Tb4Mg3Co2 (P2/m) by r²SCAN → shear modulus 24 GPa, Young's modulus 62 GPa
K2Na2Gd4Nb2O13 (C2/c, no. 15) by r²SCAN → shear modulus 47 GPa, Young's modulus 122 GPa
fcc iridium (Fm-3m, no. 225) by r²SCAN → shear modulus 239 GPa, Young's modulus 593 GPa; vs lab value: shear modulus 209.7 GPa, Young's modulus 524 GPa (fcc)
BaMnF5 (P212121, no. 19) by r2SCAN+U → shear modulus 22 GPa, Young's modulus 57 GPa
ordered In0.5Al0.5N (Pna21, no. 33) by r²SCAN → shear modulus 90 GPa, Young's modulus 230 GPa
YMn2Co4Ge6 (Cmmm) by r²SCAN → shear modulus 79 GPa, Young's modulus 196 GPa
potassium metaantimonate (R-3, no. 148) by r2SCAN+rVV10 → shear modulus 38 GPa, Young's modulus 99 GPa
YPt5Al2 (I4/mmm, no. 139) by r²SCAN → shear modulus 74 GPa, Young's modulus 196.9 GPa
ilmenite-type lithium metaarsenate by r²SCAN → shear modulus 53 GPa, Young's modulus 137 GPa
copper thiophosphate (Pmn21, no. 31) by r²SCAN → shear modulus 39 GPa, Young's modulus 102 GPa
ZnIn2SiAs4 (I-42m, no. 121) by r²SCAN → shear modulus 36 GPa, Young's modulus 91 GPa
Mg4ZrN4 (P-1, no. 2) by r²SCAN → shear modulus 57 GPa, Young's modulus 146 GPa
Sc2ZnN (P63/mmc, no. 194) by r²SCAN → shear modulus 54 GPa, Young's modulus 138 GPa
Bi6WO12 (R-3) by r²SCAN → shear modulus 28 GPa, Young's modulus 74 GPa
Sc5S2 (C2/c, no. 15) by r²SCAN → shear modulus 28 GPa, Young's modulus 75 GPa
Fe3Co4Si (P4/mmm, no. 123) by r²SCAN → shear modulus 120 GPa, Young's modulus 303 GPa
Ca3Si2P4 (P21/c, no. 14) by r²SCAN → shear modulus 45 GPa, Young's modulus 109 GPa
CsCu2Sb2 (C2/m, no. 12), spin-restricted by r²SCAN → shear modulus 13.8 GPa, Young's modulus 36.1 GPa
antiperovskite Mg3AsN (Pm-3m, no. 221) by r²SCAN → shear modulus 80 GPa, Young's modulus 188 GPa
yttrium(III) selenide (Fddd, no. 70) by r²SCAN → shear modulus 28.2 GPa, Young's modulus 70 GPa
Mn3Ni5 (Cmmm, no. 65) by r²SCAN → shear modulus 95 GPa, Young's modulus 241 GPa
CaCu2V2O8 (P21/c, no. 14) by r2SCAN+U → shear modulus 31 GPa, Young's modulus 82 GPa
hP12-tungsten diboride by r²SCAN → shear modulus 239 GPa, Young's modulus 580 GPa
double perovskite strontium aluminum tantalate by r²SCAN → shear modulus 119 GPa, Young's modulus 296 GPa